Calculated properties

| Crystal | Symmetry | System | Theory | Remark | Result |
|---|---|---|---|---|---|
| interstitial H in amorphous In-Al-Zn oxide (In:Al:Zn = 3:1:2) | - | 154-atom sample no. 4 | r2SCAN + transition-state theory | a learned potential made the glass; the activation energy is too high, to judge by measurements on In-Ga-Zn oxides | effective activation energy of defect diffusion, charge state +1, 100 to 400 °C 1.35 eV; log10 of the diffusion pre-exponential factor D0 in cm²/s, charge state +1, 100 to 400 °C -2.5 |
| hydroxyl-covered (0001) face of alpha-Al2O3 with 15.3 bridged OH groups/nm² | - | band of the symmetric Mo-F stretch of F bonded to Mo (one mode per cell) at the reacting site before the step O-H* + (O)2MoF4* → (O)3MoF3* + HF (earlier: MoF6 binds at O-H and loses F as HF, then the grafted group loses F as HF to another O-H), simulation cell of 1.4 nm² | DFT-PBEsol | not checked against measurements; less sure, as it couples to atoms that were held; rough, from few k-points | infrared intensity per cell, sum of the two in-plane polarizations 54 km/mol |
| monoclinic Ga2O3 | - | S_O, 3-fold Ga-coordinated O site, mean distance 1.91 Å, total magnetic moment 1 μB for q = +1 and 0 μB for q = 0 | r2SCAN + one-dimensional multiphonon theory with HSE06 coupling | one charge is never the lowest (negative U); the host also self-traps holes; from an extrapolated curve; near or past the s-wave limit, so it only shows fast capture; such values missed their lab check badly, and real capture can be far faster | direct nonradiative multiphonon hole capture cross section at room temperature, initial charge state 0 5.2e-15 cm² |
| bare TiN(100) | - | Cl atom (in C2H6ClSi; bonded to Si, and to Ti of the surface) of reacted SiMe2Cl2 (split into C2H6ClSi (on Ti) and Cl (on Ti)), coverage 0.86 per nm² | PBEsol ΔSCF on r2SCAN+rVV10 geometries | not checked against measurements; other products may be lower | core-level Cl 2p3/2 binding-energy shift (relative to Cl bonded to Si in gaseous SiMe2Cl2, after adding the adsorbate-free surface's work function) -3.44 eV |
| reaction [Ni(C6H5N3)(H2O)5]²⁺ + C6H5N3 ⇌ [Ni(C6H5N3)2(H2O)4]²⁺ + H2O in aqueous solution | - | ligand, in any protonation state: benzotriazole | r2SCAN-D4/SMD//B3LYP-D4 with 12 explicit outer waters | the same calculation in ωB97M-V/SMD missed its lab check; the method's mean absolute error on like measurements is 2.9 log units | log₁₀ K_bind (25 °C) 1.7 |
| 4H-SiC | - | (Si_C–O_i) defect complex, 4H polytype, charge +1, spin 1/2, on the quasi-cubic site of C, about C1 symmetry, nucleus: C with 4 Si at 1.86 to 1.90 Å, 3.08 Å from the atom with the most spin, mean of 2 alike | r2SCAN on HSE06 geometries | this charge is never the stable one | Voronoi spin population of the atom 0.028 electrons |
| a-InGaZnO4 (6.9 OH/nm²) | - | band of the bend of OH bonded to In and Zn (the higher in wavenumber of 2 such; one mode per cell) at the reacting site before the step O-H* + O-SiH2(NHtBu)* → (O)2SiH2* + tBuNH2 (earlier: SiH2(NHtBu)2 binds at O-H and loses NHtBu as tBuNH2), simulation cell of 1.2 nm² | DFT-PBEsol | such values missed their lab check in r2SCAN+rVV10; one small patch, and a learned potential made the glass | harmonic normal-mode frequency 896 cm-1 |
| gaseous Os2(C5Me5)2H4 in the saturated vapor over solid Os2(C5Me5)2H4 | - | crystal of discrete molecules packed in P2/c, 2 f.u. in the primitive cell | PBE0-D4//rev-vdW-DF2 | the same calculation in rev-vdW-DF2 missed its lab check on differences between like compounds; melting and decomposition are ignored; this method overstates metal-organics' vapor pressures, on average over tenfold; a very soft mode may overstate the entropy and pressure | amount fraction at the temperature at which the equilibrium vapour pressure is 1 Torr 1 |
| TiB2 | P6/mmm | Sn on Ti's site, rich limits set by the pure elements or spontaneous vacancies, ignoring other compounds | DFT-r2SCAN | not checked against measurements; may not be converged with the cell's size | Sn impurity formation energy in the Ti-rich limit, referenced to bulk Sn 7.83 eV; Sn impurity formation energy in the B-rich limit, referenced to bulk Sn 4.47 eV |
| a-GaZnO (Ga:Zn = 5:1) | - | metal with a share of the trapped electrons at interstitial H (charge -1; with two electrons trapped on metals) | DFT-r2SCAN | such values missed their lab check; a learned potential made the glass; some sites may ionize in a larger cell; some sites aren't minima in HSE06; most sites include a lasting rearrangement of the glass | site-averaged magnitude of the ⁷¹Ga NMR quadrupolar coupling C_Q (57 such Ga sites) 27.1 MHz; ⁷¹Ga nuclear quadrupole coupling constant C_Q (smallest absolute value, 57 sites with Ga in that position) 15.5 MHz; ⁷¹Ga QCC magnitude (C_Q), max. of 57 sites where the metal is Ga 42.3 MHz; 1σ spread in the absolute ⁷¹Ga quadrupole coupling constant C_Q across 57 sites where the atom is Ga 5.8 MHz; mean abs. C_Q(⁷¹Ga), 49 GaO_3 sites 27.0 MHz; mean abs. C_Q(⁷¹Ga), 8 GaO_4 sites 27.7 MHz |
| amorphous Ga-Zn oxide (Ga:Zn = 2:1) | - | O atom (bonded to 2 Ga and 1 Zn at 1.80 to 2.07 Å), defect-free, quenched sample 4 | LAK on r2SCAN geometries | such values missed their lab check; a learned potential made the glass | NQCC C_Q for ¹⁷O 3.97 MHz |
| the gas-phase ligand exchange Ta(CH3O)5 + AlCl3 → Ta(CH3O)4Cl + Al(CH3O)Cl2 | - | - | ωB97M-V//ωB97X-D3(BJ) | - | Eckart tunneling correction factor for the highest transition state at 100 °C 1; Eckart tunneling correction factor for the highest transition state at 200 °C 1; Eckart tunneling correction factor for the highest transition state at 300 °C 1; Eckart tunneling correction factor for the highest transition state at 400 °C 1 |
| the reaction O3* → O2* + O* on Ru(0001) precovered with 9.8 O per nm² | - | 1.02 nm² cell | harmonic transition-state theory on optB88-vdW//rev-vdW-DF2 | the same calculation in rev-vdW-DF2 missed its lab check on clean surfaces' barriers; any barrier to entering the layer is left out; no saddle was found on the path | decadic logarithm of the reactive sticking coefficient at 300 °C in the absence of blocking by the layer 0.0 |
| Ta monomer on Ni(100) | - | - | transition-state theory on r2SCAN+rVV10 with RPBE's prefactor | this method missed its lab check on barriers; the prefactor is assumed, and may be tenfold off | exchange rate per path with a surface atom at 25 °C 2.7e-07 s⁻¹; exchange rate per path with a surface atom at 100 °C 0.0018 s⁻¹; exchange rate per path with a surface atom at 250 °C 38 s⁻¹; exchange rate per path with a surface atom at 400 °C 9700 s⁻¹ |
| tetragonal (P42/nmc) ZrO2:V,N with V at a cation-site fraction of 6.25% and N at an anion-site fraction of 3.12% | - | zero stress, one Zr30V2O62N2 special quasirandom structure (SQS) | r2SCAN+rVV10 | - | average Born effective charge of V 4.95 e; average Born effective charge of Zr 5.49 e; average Born effective charge of O -2.73 e; average Born effective charge of N -2.72 e |
| amorphous indium gallium zinc oxide with an atomic ratio of In:Ga:Zn = 1:1:2 | - | O atom (bonded to 1 In, 1 Ga and 2 Zn; 2.59 Å from the defect) at interstitial H (charge +1; as a hydroxyl; nearest metals Zn at 2.4 Å, In at 2.6 Å, In at 2.7 Å, Zn at 2.9 Å and Zn at 3.0 Å) | DFT-r2SCAN | such values missed their lab check; a learned potential made the glass | NQCC C_Q for ¹⁷O 1.94 MHz; quadrupolar asymmetry parameter ηQ 0.86 |
| WC | P-6m2, #187 | Ge_W | DFT-r2SCAN | - | Ge Bader charge 0.99 e; Ge magnetic moment 0 Bohr magnetons; trace of the relaxation volume tensor 1.0 Å³; d_min(Ge-C) 2.28 Å; d_min(Ge-W) 2.83 Å |
| aqueous-phase Si–H scission by HF2⁻ in the Si(SiH3)3-H cluster model of Si | - | 1 further explicit water, etchant at 1 mol/L, associative path | PBE0-D3(BJ)/SMD//B3LYP-D4 | this method missed its lab check; the change with temperature is unreliable; rough, as its top isn't a saddle; with so few waters the barrier may be far off | log₁₀(k_TST/s⁻¹) per bond (80 °C, [etchant] = 1 M) -2.7 |
| aqueous Si-O bond cleavage by HF in the silylated oxide or low-k film cluster model SiH(CH3)2-OSiH3 | - | 3 extra explicit H2O, [etchant] = 1 M, associative pathway | DLPNO-CCSD(T)/CBS//B3LYP-D4 plus ωB97M-V/SMD solvation | this method missed its lab check | largest free energy barrier at 25 °C measured from the reactants or any preceding minimum 98.8 kJ/mol; log₁₀(k_TST/s⁻¹) per bond (25 °C, [etchant] = 1 M) -4.5 |
| HfO2 | Pca21 | Sr on Hf's site, net spin 1 μB at charge -1 and 0 μB at charge -2 | DFT-HSE06 | one charge is never the lowest (negative U); from an extrapolated curve; such barriers missed their lab check, and real ones can be far lower | electron capture barrier from Marcus theory (initial charge state -1) 2.21 eV; classical barrier to hole trapping by the defect in charge state -2, from configuration-coordinate curves 0.00 eV; Marcus barrier for hole capture in charge state -2 0.02 eV |
| protolytic elimination of HCl from GeClF3 + HF to form GeF4 in the gas phase | - | - | CCSD(T)//ωB97X-D3(BJ) | the same calculation in ωB97M-V missed its lab check on activation energies; its basis overbinds saddles with such heavy atoms, so the barrier is probably too low | singlet TS enthalpy relative to isolated reactants (T = 298 K) 102.6 kJ/mol |
| O_i in a-In-Ga-Zn-O (In:Ga:Zn = 2:1:2) | - | site where it relaxes to a peroxide ion in the 0 charge state, one O coordinated to Zn at 1.94 and 1.95 Å, the other to Ga at 1.90 Å and Zn at 2.10 Å, Fermi level at the CBM, relative to ½O2 | HISS | a learned potential made the glass; not checked against measurements, and a related check on crystals missed; one site in one model; includes a lasting rearrangement of the glass | E_f (q = -2) -1.63 eV |
| three-step thermal ALD of PtSi (Pt(PF3)4/Si2Cl6/H2) on the Si termination of PtSi(011) (axis convention b < a < c) | - | doses: 10 Pa for 2 s then 100 Pa for 10 s then 100 Pa for 10 s, with 5 s purges | a mean-field microkinetic model on optB88-vdW//rev-vdW-DF2 (worse than guessing on published processes) | this model missed its lab check; growth from the precursor alone may be false; saturation is unsure, as dense layers rebuild the surface; self-limited growth, off the film's composition; not yet steady; growth that counts as self-limited may still rise with the dose | net Pt growth per cycle at 400 °C 25 atoms/nm² |
| bare Rh(111) | - | ordered monolayer of the carboxylic acid C7H5F9O2 (R-COOH → RCOO* + ½ H2, R = 1H,1H,2H,2H-perfluorohexyl) | r2SCAN+rVV10 on rev-vdW-DF2 geometries | not checked against measurements; a small difference, which magnifies errors | grafting energy per additional molecule between grafting densities of 2.30 and 2.68 nm⁻² (negative = favourable) -1.7 eV; grafting energy per additional molecule between grafting densities of 2.68 and 3.22 nm⁻² (negative = favourable) -1.7 eV |
| zinc-blende GaAs | - | Fe_i, charge +1, spin 3/2, about C3v symmetry, nucleus: Fe with 4 Ga at 2.56 to 2.62 Å and 6 As at 2.78 to 2.89 Å, part of the defect and with the most spin | PBEsol on HSE06 geometries | transition-metal guests' couplings missed their lab check; the orbital term is left out, and may be large | isotropic ⁵⁷Fe hyperfine coupling constant A_iso -12.7 MHz; axial component T of the ⁵⁷Fe hyperfine tensor (A∥ = a_iso + 2T) 2.89 MHz |
| amorphous indium gallium zinc oxide with an atomic ratio of In:Ga:Zn = 4:1:1 | - | In atom (bonded to 6 O; 3.98 Å from the defect) at an O vacancy (charge +2; the missing O was bonded to 4 In; nearest metals In at 2.2 Å, In at 2.5 Å, In at 2.5 Å, In at 2.6 Å and In at 3.1 Å) | DFT-r2SCAN | such values missed their lab check, which had only other elements; a learned potential made the glass | ¹¹⁵In quadrupolar coupling constant C_Q -289 MHz; quadrupolar asymmetry parameter ηQ 0.80 |
| reaction Si(OH)3-OH + F⁻ (Si–O cleavage, aq) | - | 1 further explicit water, etchant at 1 mol/L, associative path | DLPNO-CCSD(T)/CBS//B3LYP-D4 plus ωB97M-V/SMD solvation | this method missed its lab check; with so few waters the barrier may be far off | largest free energy barrier at 25 °C measured from the reactants or any preceding minimum 56.8 kJ/mol; log₁₀(k_TST/s⁻¹) per bond (25 °C, [etchant] = 1 M) 2.8 |
| Zn7MgSe8 | F-43m, #216 | Li_Mg, chemically ordered alloy | r2SCAN with HSE06 band edges | this method missed its lab check | upper limit of the stable charge-state range 0.00 e; minimum stable charge state -1 e |
| (0001) face of beta-Si3N4 bearing 6.0 NH2 and 6.0 NH species per square nanometre | - | Si atom (in C6H18N3Si; bonded to 3 N, and to N of the surface) of the adsorbed product of the step N-H* + SiH(NMe2)3 → N-Si(NMe2)3* + H2, at a coverage of 0.67/nm² | PBEsol ΔSCF on r2SCAN+rVV10 geometries | its lab check passed, but had no case like this; the product may have lower forms | Si 2p3/2 BE (vs. E_vac of the adsorbate-free surface, one-point calibration to experiment) 105.11 eV; Si 2p3/2 core-level shift with respect to the substrate line 0.56 eV |
| Co | P63/mmc, #194 | self-supporting film (orientation (0001), thickness 1.19 nm), 6 atomic layers thick, top surface covered by an ordered oxygen overlayer at 9.6 atoms nm⁻², T = 300 K, current ∥ [1-100] | RPBE on rescaled PBEsol geometries | not checked against measurements | ballistic Landauer conductance per width 14.3 G₀/nm; area-normalized ballistic conductance 0.911 ×10¹⁵ S/m²; specific ballistic conductance (G/A) divided by its bulk value 0.879; conductivity relative to bulk at the same constant relaxation time 0.648; majority-spin fraction of the ballistic conductance 41 % |
| As substituting for Si at the coincidence interface of tetragonal MoSi2(110) with bcc Ta(110) | - | one solute atom per 1.06 nm², with Ta strained 1.4% and -3.1% to fit a 3:7 surface-cell match at 24.7° rotation | DFT-PBEsol | the same calculation in r2SCAN missed its lab check; an idealized interface, with no sites tried inside the Ta; the conductor would break within itself first | free-surface minus interface segregation energy per solute atom (Rice-Wang, negative = embrittling), with the solute on the Ta fracture surface -1.03 eV |
| amorphous In-Ga oxide (In:Ga = 1:2) | - | O atom (bonded to 2 In and 1 Ga; to 1 In and 2 Ga without the defect; 3.30 Å from the defect) at an O vacancy with two H 3.5 and 4.1 Å away (charge 0; as two H on metals; the missing O was bonded to 1 In and 2 Ga; the metals nearest to the vacant site are Ga at 2.0 Å, In at 2.0 Å, Ga at 2.3 Å, In at 3.0 Å and In at 3.5 Å) | DFT-r2SCAN | such values missed their lab check; a learned potential made the glass | NQCC C_Q for ¹⁷O 5.29 MHz; quadrupolar asymmetry parameter ηQ 0.80 |